{"formula": "amorphous 2:1:1 indium-gallium-zinc oxide", "case": "O atom (neighbours Ga at 1.91 Å (which has 4 O), Zn at 1.96 Å (4 O), In at 2.24 Å (6 O), In at 2.33 Å (6 O); 2.3 Å from the defect) at an O vacancy (charge +2; the missing O was bonded to 1 In and 2 Ga; nearest metals In at 2.0 Å, Ga at 2.6 Å, Ga at 2.7 Å, Zn at 3.1 Å and Zn at 3.3 Å)", "xc": "HSE06 on r2SCAN geometries", "remark": "such values missed their lab check; a learned potential made the glass; the sign means little, as η is near 1", "¹⁷O C_Q [MHz]": 3.64, "quadrupolar asymmetry parameter η_Q": 0.94}
{"formula": "amorphous In-Ga-O with In:Ga = 3:1", "case": "O atom (neighbours In at 2.09 Å (which has 6 O), In at 2.09 Å (6 O), In at 2.19 Å (6 O); 2.58 Å from the defect) at interstitial H (charge -1; as H on metal; nearest metals Ga at 1.5 Å, In at 2.3 Å, In at 2.5 Å, In at 3.3 Å and Ga at 3.4 Å)", "xc": "LAK on r2SCAN geometries", "remark": "such values missed their lab check; a learned potential made the glass; usually not the lowest form at this charge; includes a lasting rearrangement of the glass", "¹⁷O C_Q [MHz]": 3.53, "quadrupolar asymmetry parameter η_Q": 0.18}
{"formula": "amorphous In-Ga-O with In:Ga = 1:1", "case": "O atom (bonded to 1 In and 2 Ga; 2.81 Å from the defect) at an O vacancy holding one H (charge -1; as H on metal; the missing O was bonded to 2 In and 1 Ga; nearest metals In at 1.8 Å, In at 2.1 Å, Ga at 2.1 Å, In at 3.7 Å and Ga at 3.7 Å)", "xc": "DFT-r2SCAN", "remark": "such values missed their lab check; a learned potential made the glass; metals trap two of the electrons, and in HSE06 such forms are almost never as stable as charge +1", "¹⁷O C_Q [MHz]": 5.73, "quadrupolar asymmetry parameter η_Q": 0.18}
{"formula": "amorphous InGaZnO4 generated with a cooling rate of 3 K/ps", "case": "O atom (bonded to 3 In and 1 Zn; 3.69 Å from the defect) at interstitial H (charge -1; as a hydroxyl; nearest metals Ga at 2.4 Å, Zn at 2.6 Å, Ga at 2.6 Å, In at 2.7 Å and In at 2.9 Å)", "xc": "HSE06 on r2SCAN geometries", "remark": "such values missed their lab check; a learned potential made the glass; metals trap two of the electrons, and in HSE06 such forms are almost never as stable as charge +1; includes a lasting rearrangement of the glass", "¹⁷O C_Q [MHz]": 2.11}
{"formula": "amorphous Ga-Zn oxide (Ga:Zn = 5:1)", "case": "O atom (bonded to 2 Ga and 2 Zn; 3.44 Å from the defect) at an O vacancy holding one H (charge -1; as H on metal; the missing O was bonded to 3 Ga; nearest metals Ga at 1.3 Å, Ga at 2.0 Å, Ga at 2.4 Å, Ga at 3.0 Å and Ga at 3.5 Å)", "xc": "DFT-r2SCAN", "remark": "such values missed their lab check; a learned potential made the glass; metals trap two of the electrons, and in HSE06 such forms are almost never as stable as charge +1", "¹⁷O C_Q [MHz]": -3.53, "quadrupolar asymmetry parameter η_Q": 0.60}
{"formula": "amorphous 4:1:1 indium-gallium-zinc oxide", "case": "O atom (bonded to 2 In, 1 Ga and 1 Zn at 1.90 to 2.27 Å), pristine structure from quench run 1", "xc": "HSE06 on r2SCAN geometries", "remark": "such values missed their lab check; a learned potential made the glass; the sign means little, as η is near 1", "¹⁷O C_Q [MHz]": 2.65}
{"formula": "In2O3 with an amorphous structure", "case": "O atom (bonded to 4 In at 2.11 to 2.24 Å), pristine structure from quench run 2", "xc": "r2SCAN with semicore states", "remark": "such values missed their lab check; a learned potential made the glass", "¹⁷O C_Q [MHz]": 2.49}
{"formula": "amorphous 4:2:3 indium-gallium-zinc oxide", "case": "O atom (bonded to 1 In, 1 Ga and 1 Zn; 3.57 Å from the defect) at interstitial H (charge +1; as a hydroxyl; nearest metals Ga at 2.4 Å, In at 2.7 Å, Ga at 2.8 Å, In at 2.8 Å and In at 2.8 Å)", "xc": "HSE06 on r2SCAN geometries", "remark": "such values missed their lab check; a learned potential made the glass", "¹⁷O C_Q [MHz]": 5.79}
{"formula": "amorphous In-Ga-Zn oxide (In:Ga:Zn = 1:1:2)", "case": "O atom (bonded to 2 In and 1 Zn at 1.93 to 2.17 Å), defect-free, quenched sample 2", "xc": "LAK on r2SCAN geometries", "remark": "such values missed their lab check; a learned potential made the glass", "¹⁷O C_Q [MHz]": 5.88}
{"formula": "amorphous In-Ga-Zn oxide (In:Ga:Zn = 10:1:1)", "case": "O atom (bonded to 1 In, 1 Ga and 1 Zn at 1.86 to 2.07 Å), defect-free, quenched sample 4", "xc": "LAK on r2SCAN geometries", "remark": "such values missed their lab check; a learned potential made the glass", "¹⁷O C_Q [MHz]": 5.23}
{"formula": "amorphous In-Ga-Zn oxide (In:Ga:Zn = 5:1:6)", "case": "O atom (bonded to 4 In; 2.29 Å from the defect) at an O vacancy (charge +2; the missing O was bonded to 4 In; nearest metals In at 1.8 Å, In at 2.2 Å, In at 2.2 Å, In at 2.8 Å and In at 3.6 Å)", "xc": "HSE06 on r2SCAN geometries", "remark": "such values missed their lab check; a learned potential made the glass; includes a lasting rearrangement of the glass; the sign means little, as η is near 1", "¹⁷O C_Q [MHz]": 1.93}
{"formula": "amorphous In-Zn-O with In:Zn = 2:1", "case": "O atom (bonded to 1 In and 3 Zn; 2.84 Å from the defect) at an O vacancy holding two H (charge +2; as one H on metal and a hydroxyl; the missing O was bonded to 2 In and 2 Zn; nearest metals In at 2.0 Å, Zn at 2.1 Å, In at 2.7 Å, Zn at 3.3 Å and Zn at 3.4 Å)", "xc": "DFT-r2SCAN", "remark": "such values missed their lab check; a learned potential made the glass", "¹⁷O C_Q [MHz]": -2.34, "quadrupolar asymmetry parameter η_Q": 0.49}
{"formula": "amorphous 2:2:1 indium-gallium-zinc oxide", "case": "O atom (bonded to 2 In and 1 Ga at 1.88 to 2.23 Å), pristine structure from quench run 1", "xc": "DFT-r2SCAN", "remark": "such values missed their lab check; a learned potential made the glass; the sign means little, as η is near 1", "¹⁷O C_Q [MHz]": -4.28, "quadrupolar asymmetry parameter η_Q": 0.95}
{"formula": "amorphous 3:2:1 indium-gallium-zinc oxide", "case": "O atom (bonded to 2 Ga and 2 Zn at 1.83 to 2.16 Å), pristine structure from quench run 1", "xc": "r2SCAN with semicore states", "remark": "such values missed their lab check; a learned potential made the glass", "¹⁷O C_Q [MHz]": -3.13}
{"formula": "amorphous 3:1:1 indium-gallium-zinc oxide", "case": "O atom (bonded to 3 In and 1 Ga; 3.62 Å from the defect) at an O vacancy (charge +2; the missing O was bonded to 2 In and 2 Zn; nearest metals In at 2.0 Å, Zn at 2.3 Å, Zn at 2.3 Å, In at 3.0 Å and Zn at 3.4 Å)", "xc": "HSE06 on r2SCAN geometries", "remark": "such values missed their lab check; a learned potential made the glass; includes a lasting rearrangement of the glass", "¹⁷O C_Q [MHz]": -2.70}
{"formula": "amorphous Ga-Zn-O with Ga:Zn = 2:1", "case": "O atom (bonded to 2 Ga and 1 Zn; to 3 Ga and 1 Zn without the defect; 1.91 Å from the defect) at an O vacancy (charge +2; the missing O was bonded to 1 Ga and 2 Zn; nearest metals Ga at 1.9 Å, Zn at 2.9 Å, Ga at 2.9 Å, Zn at 3.0 Å and Zn at 3.1 Å)", "xc": "LAK on r2SCAN geometries", "remark": "such values missed their lab check; a learned potential made the glass", "¹⁷O C_Q [MHz]": 3.75}
{"formula": "amorphous 1:1:4 indium-gallium-zinc oxide", "case": "O atom (bonded to 2 Ga and 2 Zn; 3.95 Å from the defect) at interstitial H (charge -1; as a hydroxyl; nearest metals Ga at 2.5 Å, Zn at 2.6 Å, Zn at 2.6 Å, In at 2.6 Å and Zn at 2.7 Å)", "xc": "HSE06 on r2SCAN geometries", "remark": "such values missed their lab check; a learned potential made the glass; it may ionize in a larger cell; metals trap two of the electrons, and in HSE06 such forms are almost never as stable as charge +1", "¹⁷O C_Q [MHz]": 2.97}
{"formula": "amorphous In-Zn-O with In:Zn = 1:3", "case": "O atom (bonded to 2 In and 2 Zn at 1.97 to 2.24 Å), pristine structure from quench run 4", "xc": "HSE06 on r2SCAN geometries", "remark": "such values missed their lab check; a learned potential made the glass", "¹⁷O C_Q [MHz]": -2.18}
{"formula": "amorphous 1:3:6 indium-gallium-zinc oxide", "case": "O atom (bonded to 1 In, 1 Ga and 2 Zn; 2.88 Å from the defect) at an O vacancy (charge 0; the missing O was bonded to 2 In, 1 Ga and 1 Zn; nearest metals Zn at 1.8 Å, In at 1.8 Å, Ga at 2.3 Å, In at 2.6 Å and Zn at 3.3 Å)", "xc": "LAK on r2SCAN geometries", "remark": "such values missed their lab check; a learned potential made the glass; it may ionize in a larger cell", "¹⁷O C_Q [MHz]": -2.58}
{"formula": "amorphous 5:1:3 indium-gallium-zinc oxide", "case": "O atom (bonded to 4 In; 2.22 Å from the defect) at interstitial H (charge +1; as a hydroxyl; nearest metals In at 2.6 Å, Zn at 2.6 Å, In at 2.6 Å, In at 2.6 Å and In at 2.7 Å)", "xc": "DFT-r2SCAN", "remark": "such values missed their lab check; a learned potential made the glass", "¹⁷O C_Q [MHz]": 2.40, "quadrupolar asymmetry parameter η_Q": 0.82}
{"formula": "amorphous 1:3:2 indium-gallium-zinc oxide", "case": "O atom (bonded to 2 In and 1 Ga at 1.80 to 2.24 Å), pristine structure from quench run 4", "xc": "DFT-r2SCAN", "remark": "such values missed their lab check; a learned potential made the glass", "¹⁷O C_Q [MHz]": 5.37, "quadrupolar asymmetry parameter η_Q": 0.30}
{"formula": "amorphous In-Zn-O with In:Zn = 1:2", "case": "O atom (bonded to 1 In and 2 Zn; to 1 In and 3 Zn without the defect; 3.76 Å from the defect) at interstitial H (charge -1; as H on metal; nearest metals Zn at 1.6 Å, Zn at 1.8 Å, Zn at 2.3 Å, Zn at 3.1 Å and In at 3.3 Å)", "xc": "DFT-r2SCAN", "remark": "such values missed their lab check; a learned potential made the glass; usually not the lowest form at this charge; includes a lasting rearrangement of the glass", "¹⁷O C_Q [MHz]": 5.50, "quadrupolar asymmetry parameter η_Q": 0.23}
{"formula": "amorphous In-Ga-Zn oxide (In:Ga:Zn = 2:1:2)", "case": "O atom (neighbours Zn at 2.00 Å (which has 4 O), Zn at 2.03 Å (4 O), In at 2.08 Å (4 O), In at 2.20 Å (5 O); 2.93 Å from the defect) at an O vacancy (charge 0; the missing O was bonded to 2 In and 2 Zn; nearest metals Zn at 1.8 Å, In at 1.9 Å, Zn at 2.2 Å, In at 2.5 Å and In at 2.9 Å)", "xc": "HSE06 on r2SCAN geometries", "remark": "such values missed their lab check; a learned potential made the glass; it may ionize in a larger cell", "¹⁷O C_Q [MHz]": -2.58, "quadrupolar asymmetry parameter η_Q": 0.85}
{"formula": "amorphous 1:2:1 indium-gallium-zinc oxide", "case": "O atom (bonded to 2 In, 1 Ga and 1 Zn; 3.92 Å from the defect) at interstitial H (charge +1; as a hydroxyl; nearest metals Ga at 2.5 Å, Ga at 2.5 Å, In at 2.6 Å, Ga at 2.9 Å and Ga at 3.3 Å)", "xc": "HSE06 on r2SCAN geometries", "remark": "such values missed their lab check; a learned potential made the glass", "¹⁷O C_Q [MHz]": 1.79}
{"formula": "amorphous Ga-Zn oxide (Ga:Zn = 1:1)", "case": "O atom (bonded to 2 Ga and 1 Zn at 1.85 to 1.99 Å), defect-free, quenched sample 1", "xc": "LAK on r2SCAN geometries", "remark": "such values missed their lab check; a learned potential made the glass", "¹⁷O C_Q [MHz]": -4.74}